Simulation summary

Crystal	Space group	Functional	Result
CoPdPtAu	P4mm, no. 99	r2SCAN	NN Co–Pt separation 2.59 Å; NN Co–Pd separation 2.61 Å; first-neighbor distance r(Au–Au) 2.79 Å
CoPt5P	P4/mmm, no. 123	r2SCAN	NN Pt–P separation 2.43 Å; NN Co–Pt separation 2.74 Å